First-principles data

r2SCAN + T-matrix and Boltzmann transport run on 3C-SiC in F-43m, Mg on Si's site, charge -2, no free-carrier scattering, 1e20 defects/cm³ (remark: this method missed its lab check on dopants that give free carriers; the defect's scattering is probably a little low; may not be converged in the phonon mesh) finished: lattice thermal conductivity reduction at 300 K = 33 %, defect contribution to the thermal resistivity at 300 K = 0.96 m K/kW